Computed values

When rock-salt SrSe (No. 225) is calculated with OFR2, the ΔH$_f$ is -2.18 eV/atom. In the lab, it shows a formation enthalpy of -2.104 eV/atom (298.15 K). We ran rVV10 on SeO2 (P42/mbc) and found that its ΔH$_f$ is -0.76 eV/atom. In experiments on it, the formation enthalpy is -236.1 kJ/mol (298 K).